Calculated properties

gas-phase dissociation Rh(allyl)(CO)3⁺ → Rh(allyl)(CO)2 + CO⁺ | ωB97M-V//ωB97X-D3(BJ) (remark: not checked against measurements) | fragmentation energy at 0 K 7.24 eV
dissociative ionisation of gas-phase C2Cl4 by electron impact, giving CCl2⁺, neutral CCl2 and 2 outgoing electrons, parent molecule: tetrachloroethylene | ωB97M-V//ωB97X-D3(BJ) | thermodynamic threshold (T = 0 K) 14.00 eV
MoHO2Br* dissociation to MoO2Br* + H* at the (110) surface of molybdenum | rev-vdW-DF2 | length of the breaking Mo-H bond in the transition state 2.96 Å | TS imaginary mode frequency with a frozen slab (absolute value) 681 cm-1 | net Bader charge of the adsorbate at the transition state -2.32 e | ΔE_ZPE‡ for the forward reaction -0.05 eV
BaGe3 (P63/mmc), r2SCAN structure | r2SCAN with spin–orbit coupling | resistivity–mean free path product for transport along a, constant-λ approximation 43.9 ×10⁻¹⁶ Ω m² | ρ₀λ product along c (constant mean free path approximation) 8.12 ×10⁻¹⁶ Ω m² | resistivity × mean free path (constant MFP, based on direction-averaged conductivity) 17.8 ×10⁻¹⁶ Ω m²
aqueous conversion of [Hf(HPO4)(OH)4(H2O)]²⁻ (octahedral, singlet, ligand bound by 1 phosphoryl O, protonated at phosphoryl O) to [Hf(HPO4)(OH)4]²⁻ (octahedral, singlet, ligand bound by 2 phosphoryl O, protonated at phosphoryl O), balanced by liquid water; ligand, in any protonation state: phosphate | PBE0-D3(BJ)/SMD//B3LYP-D4 with no outer waters (remark: not checked against measurements) | ΔG⦵ at 25 °C 8.3 kJ mol⁻¹
OH/H2O-terminated GaN(0001) (3:1, one adsorbate on each top Ga atom), surface O atom (bonded to 2 H and Ga; donating an H bond to Cl, donating an H bond to O; level with the adsorbate-free surface's top heavy atom) beside the adsorbed product of the step O-H* + HfCl4 → O-HfCl3* + HCl, surface coverage 0.95 nm⁻² | r2SCAN on r2SCAN+rVV10 geometries (remark: the slab has an unscreened polarization field; the surface is metastable, as it has a lower form; the product may have lower forms) | ground-state Bader charge of O -1.31 e | net Bader charge of the core-ionized oxygen atom, core-hole charge included -0.85 e
TiSi(210) slab with one N atom substituted at the Ti site 0.4 Å below its Si/Ti-terminated surface, axes b < c < a, N relaxes off the site | RPBE on rescaled rev-vdW-DF2 geometries (remark: the same calculation in rev-vdW-DF2 missed its lab check on pure metals) | formation energy of substitutional N at the Ti site relative to NH3(g) − 3/2 H2(g) and Ti(s) 3.19 eV | solute segregation energy (zero at the corresponding site 5.1 Å deep, negative where this site is more stable) -1.04 eV
amorphous 5:1:3 indium-gallium-zinc oxide, 14 O atoms (those within 4 Å of the defect) at an O vacancy holding one H (charge +1; as H on metal; the missing O was bonded to 1 Ga and 2 Zn; nearest metals Ga at 1.9 Å, Zn at 2.0 Å, Zn at 2.3 Å, In at 3.0 Å and Ga at 3.4 Å) | r²SCAN (remark: not checked against measurements; a learned potential made the glass; without the cell's charged background, about 0.2 eV higher per unit of positive charge) | average initial-state O 1s core-level binding energy shift relative to the same atoms in the defect-free structure 0.16 eV
a free-standing (101) film of 5 cation layers cut from tetragonal (P42/nmc) Hf0.5Zr0.5O2, indexed on a 3.6 × 3.6 × 5.2 Å cell, Hf and Zr in alternate planes, 2×1 cell, bare | r2SCAN on r2SCAN+rVV10 geometries (remark: not checked against measurements) | surface energy (mean of both faces) 1.3 J/m^2 | energy with respect to the bulk monoclinic (P21/c) phase 473.0 meV per cation | energy of the parent bulk crystal relative to the bulk monoclinic (P21/c) phase 114.1 meV per cation | abs(E_vac(top face) − E_vac(bottom face)) 0.03 eV
gaseous Sn2Cl4 in the saturated vapor over solid SnCl2, chain structure, space group Pnma, 4 formula units per primitive cell | rev-vdW-DF2 (remark: this method missed its lab check on differences between like compounds; melting and decomposition are ignored; the crystal's vibrations may need more k-points; this functional's sublimation energies depend on the pseudopotentials) | mole fraction at the temperature giving a vapor pressure of 1 Torr 0.048
wurtzite Zn0.67Mg0.33O doped with La (12.5% of cation sites), charge-compensated by cation vacancies (6.25% of cation sites), zero stress, one Zn23Mg16La6O48 special quasirandom structure (SQS) | r2SCAN+rVV10 (remark: not checked against measurements) | a 3.324 Å | unit-cell dimension along the c axis 5.135 Å
gaseous InMe(OMe)2⁺, doublet, cation of: dimethoxo(methyl)indium | ωB97X-D3(BJ) | stockholder (Hirshfeld) charge on In 0.86 e | methyl ligand charge (Hirshfeld) 0.04 e | lowest net charge (Hirshfeld) on an individual methoxido ligand -0.17 e | highest charge on one methoxido ligand from Hirshfeld population analysis 0.27 e | Hirshfeld Nα − Nβ for the In atom 0.01 | Hirshfeld spin population on CH₃ 0.00